Simulation summary

## Ti2MnB2 (Cmmm)
SevenNet-0 (machine-learned potential) results
B_0: 267 GPa

## Y4InGaN6 (P2/m)
PET-OMat-S (machine-learned potential) results
B_0: 156 GPa

## SrCd2O3 (Immm)
SevenNet-0 (machine-learned potential) results
B_0: 92 GPa

## TaW5 (Cmmm)
HISS results
B_0: 325 GPa